Calculated properties

With r²SCAN, we obtain for Ga₂Pd₄YCa (P-6m2, hexagonal) an average atomic basin volume of calcium from Bader analysis of 13.6 Å3, an average atomic basin volume of yttrium from Bader analysis of 15.0 Å3, an average atomic basin volume of palladium from Bader analysis of 22.2 Å3 and an average atomic basin volume of gallium from Bader analysis of 17.0 Å3.

Calculations on Pt₂YSi (Cmcm, orthorhombic) with r²SCAN yield an average atomic basin volume of yttrium from Bader analysis of 13.7 Å3, an average atomic basin volume of platinum from Bader analysis of 22.1 Å3 and an average atomic basin volume of silicon from Bader analysis of 11.4 Å3.

Calculations on C₁₄H₁₅BrO₄S (P-1, triclinic) with r²SCAN+rVV10 yield an average atomic basin volume of carbon from Bader analysis of 9.2 Å3, an average atomic basin volume of hydrogen from Bader analysis of 6.4 Å3, an average atomic basin volume of oxygen from Bader analysis of 16.2 Å3, an average atomic basin volume of sulfur from Bader analysis of 16.8 Å3 and an average atomic basin volume of bromine from Bader analysis of 35.6 Å3.

With r²SCAN+U, we obtain for CsNiScF6 (Imma) an average atomic basin volume of cesium from Bader analysis of 39.0 Å3, an average atomic basin volume of nickel from Bader analysis of 8.7 Å3, an average atomic basin volume of scandium from Bader analysis of 8.0 Å3 and an average atomic basin volume of fluorine from Bader analysis of 15.3 Å3.

With r²SCAN+rVV10, we obtain for C₁₁H₁₂O₂ (P-1, triclinic) an average atomic basin volume of carbon from Bader analysis of 9.2 Å3, an average atomic basin volume of hydrogen from Bader analysis of 6.1 Å3 and an average atomic basin volume of oxygen from Bader analysis of 16.1 Å3.

Calculations on C24H20N4O4 (P-1) with r²SCAN+rVV10 yield an average atomic basin volume of carbon from Bader analysis of 10.1 Å3, an average atomic basin volume of hydrogen from Bader analysis of 5.3 Å3, an average atomic basin volume of oxygen from Bader analysis of 16.3 Å3 and an average atomic basin volume of nitrogen from Bader analysis of 12.9 Å3.

With r²SCAN+rVV10, we obtain for CeTeCl (P4/nmm, tetragonal) an average atomic basin volume of cerium from Bader analysis of 20.8 Å3, an average atomic basin volume of tellurium from Bader analysis of 39.0 Å3 and an average atomic basin volume of chlorine from Bader analysis of 23.2 Å3.

Calculations on YSeO₃F (P2₁/m, monoclinic) with r²SCAN yield an average atomic basin volume of yttrium from Bader analysis of 12.3 Å3, an average atomic basin volume of selenium from Bader analysis of 18.4 Å3, an average atomic basin volume of oxygen from Bader analysis of 16.8 Å3 and an average atomic basin volume of fluorine from Bader analysis of 18.4 Å3.